DFT results

r2SCAN+SOC run on Mg2ScPd2 (P-3m1), (10-10) surface, 11.7 Å film finished: work function = 3.85 eV
DFT-PBEsol run on ordered Mg0.75Zn0.25O(100) surface (Imm2, orthorhombic), 5.2 Å thick finished: ionization energy = 5.19 eV